Calculated properties

Within HSE06-D3(BJ)//r2SCAN+rVV10 with a ωB97M-V cluster correction, the reaction SiH(NMe2)3 → SiH(NMe2)2* + NMe2* (dissociative adsorption) on pristine α-quartz SiO2(0001) reconstructed to close the surface with siloxane bridges (A_cell = 1.44 nm²) (remark: r2SCAN+rVV10 missed its lab check on barriers; may be largely strain) is found to have an activation energy from the adsorbed state of 3.50 eV, a barrier height measured from the separated reactants of 2.90 eV and an overall barrier height, max(E_j − E_i) over all states i and later states j of 3.50 eV.